First-principles data

1. α-PbO2-type TiO2 with 1 Ca for Ti and 1 O vacancy in 12 formula units, lowest arrangement found, stress-free, space group P1: r2SCAN+rVV10 (remark: not checked against measurements; the α-PbO2-type cell is partly reconstructed; the α-PbO2-type cell's phonons weren't tested) smallest unit cell dimension 4.605 Å, intermediate unit-cell dimension 4.954 Å, length of the longest cell axis 5.523 Å, volume per formula unit 31.49 Å^3, maximum atomic displacement from ideal positions 0.83 Å
2. anatase TiO2 with 2 Y for Ti and 2 interstitial Li in 8 formula units, lowest arrangement found, stress-free, space group P-1: r2SCAN+rVV10 (remark: not checked against measurements; the anatase cell is partly reconstructed) smallest unit cell dimension 3.686 Å, intermediate unit-cell dimension 3.820 Å, length of the longest cell axis 10.829 Å, volume per formula unit 37.70 Å^3, maximum atomic displacement from ideal positions 1.01 Å